Calculated properties

[r²SCAN] HfO2 (P21/c, no. 14), baddeleyite cell with a < b < c and monoclinic angle 100°, compressed in the [001] direction, free to deform laterally and in shear: distance between the Hf-O neighbours that the load stretches most (at 18% compressive strain) = 2.145 Å